Calculated properties

When the gas-phase protolysis Ru(C2H5)Cp(CO)2 + CH<sub>3</sub>CH<sub>2</sub>OH → Ru(CH<sub>3</sub>CH<sub>2</sub>O)(C<sub>2</sub>H<sub>5</sub>)(CO)<sub>2</sub> + CpH is calculated with transition-state theory with Eckart tunneling on PBE0-D3(BJ)//ωB97X-D3(BJ) (remark: the same calculation in ωB97M-V missed its lab check on rates), the base-10 logarithm of the limiting high-pressure rate constant k<sub>∞</sub> in cm³ molecule⁻¹ s⁻¹ at 100 °C is -31.4, the base-10 logarithm of the limiting high-pressure rate constant k<sub>∞</sub> in cm³ molecule⁻¹ s⁻¹ at 200 °C is -27.8, the base-10 logarithm of the limiting high-pressure rate constant k<sub>∞</sub> in cm³ molecule⁻¹ s⁻¹ at 300 °C is -25.6 and the base-10 logarithm of the limiting high-pressure rate constant k<sub>∞</sub> in cm³ molecule⁻¹ s⁻¹ at 400 °C is -24.0.

We ran HSE06 on antisite carbon on the silicon sublattice complexed with substitutional vanadium on the silicon site in 4H-carborundum (P6<sub>3</sub>mc, hexagonal) (in its lowest form at each charge) (remark: its two charges lie on unlike sites or axes; not checked against measurements) and found that its (+/0) thermodynamic transition level above the valence band edge is 0.91 eV, its pressure dependence of the (+1/0) level above E<sub>V</sub>, d(E<sub>T</sub> − E<sub>V</sub>)/dP is 10 meV/GPa and its pressure coefficient of the energy separation from the (+1/0) level up to the CBM is -8 meV/GPa.